crystal  space group  case  theory  remark  result
SbNbS4  P-6m2, hexagonal  germanium substituting for antimony (Ge_Sb), 25% Ge  PBE  -  density of states within about 0.4 eV of the Fermi level 0.577 states/eV per atom
SnPbMg2Li4  R-3m, rhombohedral  neutral missing tin atom (v_Sn), 32-atom cell  MS2  -  density of states within about 0.4 eV of the Fermi level 0.256 states/eV per atom
ZrWC2  R-3m  -  PBEsol  -  density of states within about 0.4 eV of the Fermi level 0.295 states/eV per atom
SnGe3  P3m1  Sb substituting for Ge (next to 1 Ge and 3 Sn), 1 in 27  r²SCAN  -  density of states within about 0.4 eV of the Fermi level 0.127 states/eV per atom
Ni6Pt3Fe2Mn  Pmm2, orthorhombic  -  vdW-DF-cx  -  density of states within about 0.4 eV of the Fermi level 0.860 states/eV per atom; spin polarisation near the Fermi level -30.70 %; largest spin moment on one atom 3.465 μB
L10 PdNi  P4/mmm, tetragonal  -  PBEsol  -  density of states within about 0.4 eV of the Fermi level 1.492 states/eV per atom; spin polarisation near the Fermi level -57.19 %; shear modulus (Hill average) 83.15 GPa; Young's modulus (Hill average) 220.4 GPa; largest spin moment on one atom 0.804 μB; Poisson's ratio (Hill average) 0.325
ordered W0.4Mo0.6  C2/m, monoclinic  neutral missing molybdenum atom (v_Mo) (site 2 of 2), 25-atom cell  PBEsol  -  density of states within about 0.4 eV of the Fermi level 0.578 states/eV per atom
In4K  I4/mmm, tetragonal  hafnium substituting for potassium (Hf_K), 1 in 5  PBE  -  density of states within about 0.4 eV of the Fermi level 0.458 states/eV per atom
alpha-WSi2  -  neutral tungsten on the silicon site (W_Si), under -0.5% of biaxial strain in the (001) plane, 27-atom cell  PBEsol  doubtful  density of states within about 0.4 eV of the Fermi level 0.323 states/eV per atom
Pt3Se4Te2  P3m1  Cl substituting for Se (site 1 of 4), 1 in 16  PBE+D3(BJ)  -  density of states within about 0.4 eV of the Fermi level 0.333 states/eV per atom
NiPtSi2  Pmn21, orthorhombic  cobalt substituting for nickel (Co_Ni), 1 in 8  r²SCAN  -  density of states within about 0.4 eV of the Fermi level 0.270 states/eV per atom
A15 Mo3Si  Pm-3n  -  r²SCAN  -  density of states within about 0.4 eV of the Fermi level 0.461 states/eV per atom